At the rev-vdW-DF2 level, HCO adsorbed on Ru(0001) precovered with 11.8 F per nm² (1.02 nm² cell) (remark: this method missed its lab check on clean surfaces; an adsorbed state may be short-lived) shows a change in adsorption energy relative to the clean surface (positive = weaker binding) of 0.92 eV.